DFT results

ZnBa<sub>2</sub>S<sub>3</sub> (space group Pnma) / r²SCAN+rVV10 shifted to the HSE06 gap / n<sub>a</sub>(589 nm): 2.32 / refractive index n<sub>b</sub> at 589 nm: 2.37 / refractive index along the c axis at 589 nm: 2.33
BiLaO<sub>2</sub>Se (space group P2<sub>1</sub>/m) / r²SCAN shifted to the HSE06 gap + spin-orbit coupling / n<sub>a</sub>(589 nm): 2.77 / refractive index n<sub>b</sub> at 589 nm: 2.78 / index of refraction at 589 nm for light polarized perpendicular to the ab-plane: 2.91
AlGaHgSe<sub>4</sub> (space group I-4) / r²SCAN+rVV10 shifted to the HSE06 gap / ordinary index n<sub>o</sub> at 589 nm (E ⊥ c): 3.02 / refractive index along the c axis at 589 nm: 2.87
V<sub>3</sub>TiNa<sub>3</sub>O<sub>8</sub> (space group C2/m) / r²SCAN+U shifted to the HSE06 gap / refractive index n for 589 nm light polarised almost normal to the a–b plane: 1.86 / real part of the refractive index at 589 nm with the electric field 9° off the a axis: 2.09 / refractive index n<sub>b</sub> at 589 nm: 2.32